## sapphire (aluminum oxide), lanthanum at the aluminum position paired with yttrium at the aluminum position, charge +1, spin 1/2, about C1 symmetry, nucleus: O with 4 Al at 1.86 to 1.98 Å, 2.61 Å from the atom with the most spin
PBEsol on HSE06 geometries results
isotropic ¹⁷O hyperfine coupling a: -1.83 MHz
axial ¹⁷O hyperfine coupling b (A∥ = a + 2b): -4.97 MHz
quadrupole coupling eQVzz/h of ¹⁷O: 2.03 MHz
net spin on the atom (in its Voronoi cell): 0.029 electrons